Computed values

When C32H36FeN4 (space group P-1) is calculated with r²SCAN+rVV10, the modulus of elasticity in shear is 4.9 GPa, the Young modulus is 13.2 GPa, the Poisson's ratio is 0.34, the mass per unit volume is 1.46 g/cm^3, the B is 12.7 GPa and the universal elastic anisotropy index is 3.5.